According to DFT (r2SCAN), an O atom (bonded to 1 In, 1 Ga and 2 Zn at 1.80 to 2.30 Å) in low-density a-InGaZnO4 (ρ = 5.24 g/cm³) (no defects, quench #6) (remark: such values missed their lab check; a learned potential made the glass) has a ¹⁷O quadrupolar coupling constant C_Q of 3.68 MHz and an electric field gradient asymmetry parameter of 0.53.

At the LAK on r2SCAN geometries level, an O atom (bonded to 1 In and 3 Ga at 1.94 to 2.20 Å) in a-InGaZnO (In:Ga:Zn = 2:3:1) (no defects, quench #2) (remark: such values missed their lab check; a learned potential made the glass) shows a ¹⁷O quadrupolar coupling constant C_Q of 2.09 MHz.